First-principles data

Calculations on WMo2S2Se4 (Cm) with HSE06+D3 yield a computed E_g (direct) of 1.989 eV.
With r2SCAN, we obtain for full-Heusler ZrCo2Ga (Fm-3m) an elastic constant C12 of 126.0 GPa, an elastic constant C44 of 90.61 GPa, a highest spin magnetic moment among all atomic sites of 0.774 μ_B, a Hill-averaged Poisson ratio of 0.296, a longitudinal wave velocity of the polycrystalline aggregate of 5.733 km/s and a transverse wave speed c_T in a polycrystalline solid of 3.083 km/s.
Calculations on Ni4Te3SO4 (I4mm) (spin-restricted) with BEEF-vdW yield a D(E) averaged from about 0.4 eV below to about 0.4 eV above E_F of 0.709 states/eV per atom.
Calculations on Sr2RuSe4 (I4/mmm) with r2SCAN yield a mean atomic volume of 26.4 Å^3/atom.
Calculations on Ce6IrO12 (R-3) with EV93 yield a highest spin magnetic moment among all atomic sites of 0.517 μ_B.
With PBEsol, we obtain for V2CrFe (Fm-3m) (same cell size and shape as V2MoFe) (remark: doubtful) a mean Fermi velocity ⟨v_F⟩ of 2.499 10⁵ m/s.
With MACE-MPA-0 (machine-learned potential), we obtain for FeCoNi2B4 (Pm) (+3% [100] uniaxial strain) a strain energy of 6.480 meV atom⁻¹ and a uniaxial stress (tension positive) of 8.361 GPa.
Calculations on CoIr2Si4 (C2/m) with optPBE-vdW yield a net magnetization of 0.05 μB/atom.
With HSE06+D3, we obtain for CS2 (Cmce) (ε_biax = +4.5% in the (010) plane, all other strains zero) a computed band gap of 4.45 eV.
With HSE06, we obtain for FeSi (F-43m) a highest spin magnetic moment among all atomic sites of 2.636 μ_B.
Calculations on Pb3CdTe4 (P-43m) with LAK (remark: doubtful: it includes the strain energy of another functional's geometry) yield a formation energy per atom of -0.37 eV per atom.
Calculations on Nb2Fe3Co (P63/mmc) with PBEsol+DMFT yield a largest screened d-shell local moment in the paramagnetic phase of 0.611 μ_B, a largest unscreened (instantaneous) d-shell local moment of 1.891 μ_B and a quasiparticle mass enhancement of 1.605.